DFT results

- rhombohedral HfZnPN (R-3m): r2SCAN meta-GGA m_h (∥ ab) 0.28 m₀, c-axis hole effective mass 1.1 m₀
- trigonal HfP2O6Cl2 (P-3m1): r2SCAN+rVV10 m_h (∥ ab) 9.4 m₀, c-axis hole effective mass 5.7 m₀
- monoclinic TiMoF6 (C2/m): r2SCAN+U m_h* along b 8.9 m₀, effective hole mass along the ab-plane normal 9.2 m₀
- CsPuBr6 (R-3m): r2SCAN+rVV10 m_h (∥ ab) 1.2 m₀, c-axis hole effective mass 1.8 m₀
- tetragonal Rb3Ca2Cl7 (I4/mmm): r2SCAN+rVV10 m_h (∥ ab) 5.0 m₀, c-axis hole effective mass 3.9 m₀
- monoclinic BaCa2CdBr8 (P2/m): r2SCAN+rVV10 m*_h (6° off [101]) 2.8 m₀, m_h* along b 11 m₀, m*_h (9° off [10−1]) 12 m₀
- triclinic La4Co3CrO12 (P-1): r2SCAN+U m_h at 21° to [100] 2.4 m₀, hole effective mass at 21° from the normal to the ac plane 4.8 m₀, effective mass of holes at 2° to the c-axis 17 m₀
- Ca5PdO6 (C2/m): r2SCAN meta-GGA m_h at 18° to [100] 42 m₀
- orthorhombic TbErSe2Br2 (Pmm2): r2SCAN+rVV10 effective mass of holes in the a direction 0.44 m₀, m_h* along b 0.62 m₀
- trigonal LaMg2MnH8 (P-3m1): r2SCAN meta-GGA m_h (∥ ab) 9.1 m₀, c-axis hole effective mass 1.2 m₀
- orthorhombic BaNiNpS3 (Cmcm): r2SCAN meta-GGA effective mass of holes in the a direction 1.7 m₀, m_h* along b 6.0 m₀, c-axis hole effective mass 7.7 m₀
- tetragonal Cs3PaCl8 (I-42m): r2SCAN+rVV10 m_h (∥ ab) 11 m₀, c-axis hole effective mass 7.8 m₀
- monoclinic NdYNBr3 (C2/m): r2SCAN+rVV10 m_h* along b 0.83 m₀
- monoclinic KMgMnCl5 (C2/c): r2SCAN+U+rVV10 m*_h (11° off [101]) 3.1 m₀, m*_h (6° off [10−1]) 11 m₀
- monoclinic C15H11FO (Cc): r2SCAN+rVV10 c-axis hole effective mass 5.1 m₀, m_h* along b 23 m₀
- orthorhombic Ba2PdF6 (Cmce): r2SCAN meta-GGA c-axis hole effective mass 11 m₀, m_h* along b 11 m₀
- triclinic C9H7IN2O (P-1): r2SCAN+rVV10 effective mass of holes at 12° to the c-axis 3.9 m₀, m_h at 5° to [100] 13 m₀, hole effective mass at 5° from the normal to the ac plane 25 m₀
- tetragonal NiFePa2O8 (I-4): r2SCAN+U m_h (∥ ab) 1.2 m₀, c-axis hole effective mass 1.1 m₀
- ZnGa2Cl6 (C2/c): r2SCAN+rVV10 m_h at 4° to [100] 1.3 m₀, m_h* along b 3.2 m₀, hole effective mass at 4° from the c* axis 9.4 m₀
- monoclinic FeP2O7 (C2/m): r2SCAN+U effective mass of holes in the a direction 1.6 m₀, m_h* along b 1.8 m₀
- triclinic ZrS2IBr (P-1): r2SCAN+rVV10 m*_h (10° off [10−1]) 1.3 m₀, m*_h (17° off [011]) 2.0 m₀, m*_h (21° off [1−11]) 8.4 m₀
- triclinic CoMoO3(SeO3)·H2O (P-1): r2SCAN+U m_h at 11° to [100] 6.9 m₀, m*_h (5° off [111]) 24 m₀
- triclinic C24H30Fe4O14 (P-1): r2SCAN+rVV10 effective mass of holes in the a direction 9.6 m₀
- tetragonal SiO2 (I-4): r2SCAN meta-GGA m_h (∥ ab) 13 m₀, c-axis hole effective mass 6.1 m₀